Q: What does HSE06+D3 give for sulphur (Cmme) (at a pressure of 0.5 GPa)?
A: The calculated smallest direct gap is 1.827 eV.

Task: estimate the HSE06 hybrid DFT result for silicon disulfide (Pnnm).
Answer: calculated smallest direct gap 1.929 eV